First-principles data

magnesium monoxide (MgO), V_Mg, spin state with total moment 3 μB for defect charge +1 and 2 μB for defect charge 0; DFT-r2SCAN (remark: one charge would lose its carrier to a band; depends on the cell's size); mass-weighted displacement ΔQ between the charge states (+1/0): 0.32 amu^½ Å; largest displacement of an atom between the charge states (+1/0): 0.02 Å
fluorine-terminated m-HfO2(001) with a bridging F density of 7.6 nm⁻², surface Hf atom (bonded to 4 O and 2 F, and to S of the adsorbate; 1.0 Å below the adsorbate-free surface's top heavy atom) beside intact adsorbed H2S, adsorption density 0.95 nm⁻²; r²SCAN+rVV10 (remark: one of several forms of this termination; the surface is metastable, as it has a lower form); shortest bond length Hf-O: 1.94 Å; longest bond length Hf-O: 2.24 Å; shortest bond length Hf-F: 2.10 Å; longest bond length Hf-F: 2.17 Å; bond length Hf-S (to the adsorbate): 2.79 Å